First-principles data

Crystal & Functional & Remark & Result \\
\hline
cyclo[CH2CH2CH2CH2CH2]* + * → cyclo[CH2CH2CH2CH2CH]* + H* over Mo(111) & r2SCAN+rVV10//rev-vdW-DF2 & the same calculation in rev-vdW-DF2 missed its lab check & ETS − EIS, with the adsorbed reactant as initial state 0.33 eV; saddle-point energy with respect to the gaseous reactant -0.32 eV \\
CH2CHCHCH(ads) → CH2CHCCH(ads) + H(ads) on the Ru(10-15) surface & rev-vdW-DF2 & this method missed its lab check & ETS − EIS, with the adsorbed reactant as initial state 0.38 eV \\